Calculated properties

Y2PdGa [No. 51] was studied in DFT (r2SCAN), where its E_f equals -0.80 eV per atom.

yttrium aluminium monoclinic (Y4Al2O9) was studied in hybrid DFT (HSE06), where its E_f equals -3.55 eV per atom.

Within r2SCAN+rVV10, CuAu-ordered In0.5Al0.5As [No. 115] is found to have an E_f of -0.47 eV per atom.

Pr3Ni4As4 [No. 71] was studied in DFT (r2SCAN), where its E_f equals -1.02 eV per atom.

Pt7MoN16 [No. 148] was studied in DFT (r2SCAN), where its E_f equals 0.37 eV per atom.

Within r2SCAN+rVV10, ScTiSb [No. 129] is found to have an E_f of -0.83 eV per atom.

SbAsS3 [No. 62] was studied in r2SCAN+D4, where its E_f equals -0.21 eV per atom.

Sr3PbZr4(AsO4)8 [No. 5] was studied in DFT-PBEsol, where its E_f equals -2.13 eV per atom.

Ba4MgAg3 [No. 25] was studied in DFT (r2SCAN), where its E_f equals -0.19 eV per atom.

Within DFT (r2SCAN), YSc5Pd6 [P4/mmm] is found to have an E_f of -0.90 eV per atom.

Within DFT (r2SCAN), MgAg2Cd2 [C2/m] is found to have an E_f of -0.11 eV per atom.

Within hybrid DFT (HSE06), PdZrF6 [No. 225] is found to have an E_f of -2.98 eV per atom.

NaNiIO6 [P312] was studied in r2SCAN+U+rVV10, where its E_f equals -0.83 eV per atom.

Na2GdCl5 [No. 62] was studied in DFT (r2SCAN), where its E_f equals -2.35 eV per atom.

Within DFT (r2SCAN), Zr8C2N [No. 12] is found to have an E_f of -0.69 eV per atom.

Within DFT (r2SCAN), lithium gallium oxide (LiGaO2) [No. 33] is found to have an E_f of -2.22 eV per atom.

Within DFT (r2SCAN), Li2SnTeO6 [No. 34] is found to have an E_f of -1.75 eV per atom.

Within DFT (r2SCAN), MgCoNi [No. 38] is found to have an E_f of -0.07 eV per atom.

Within r2SCAN+rVV10, Zn4P6ON12 [I-43m] is found to have an E_f of -0.74 eV per atom.

CsPdAs [No. 71] was studied in DFT (r2SCAN), where its E_f equals -0.38 eV per atom.

Zr4Zn2N [No. 227] was studied in r2SCAN+rVV10, where its E_f equals -0.81 eV per atom.

Within DFT (r2SCAN), Ca5Pd2Sb [No. 140] is found to have an E_f of -0.77 eV per atom.

BiSc2O2 [I4/mmm] was studied in DFT-PBEsol, where its E_f equals -2.64 eV per atom.

gadolinium bromide tungstate (GdWO4Br) [No. 2] was studied in DFT (r2SCAN), where its E_f equals -2.71 eV per atom.

Within DFT (r2SCAN), BaNi4Sn12 [No. 204] is found to have an E_f of -0.18 eV per atom.

Sc2Co3Ge5 [No. 36] was studied in DFT-PBEsol, where its E_f equals -0.59 eV per atom.

ScInSn [No. 63] was studied in DFT (r2SCAN), where its E_f equals -0.48 eV per atom.

Within DFT (r2SCAN), CaCuSb [No. 194] is found to have an E_f of -0.79 eV per atom.

Ba2ZrS4 [Pnma] (no spin) was studied in r2SCANh, where its E_f equals -2.18 eV per atom.

Within DFT (r2SCAN), ScPd6Sn [No. 123] is found to have an E_f of -0.68 eV per atom.

Within r2SCAN+rVV10, ordered Hg0.625Cd0.375 [No. 12] is found to have an E_f of 0.01 eV per atom.

Within DFT (r2SCAN), Ga2AsSe [No. 123] is found to have an E_f of -0.26 eV per atom.